First-principles data

1. HfNb<sub>2</sub>O<sub>7</sub> (Pa-3), under 2 GPa: DFT-PBEsol mean atomic volume 18.6 A^3/atom
2. AlB<sub>3</sub>N<sub>3</sub>As (Pm): DFT-r2SCAN average first-shell bond length around the N site 1.755 Å